amorphous In-Ga oxide (In:Ga = 1:1), In atom (bonded to 5 O at 2.07 to 2.19 Å), defect-free, quenched sample 7 by r2SCAN (remark: such values missed their lab check, which had only other elements; a learned potential made the glass) => quadrupole coupling C_Q of ¹¹⁵In 130 MHz, field-gradient asymmetry η 0.75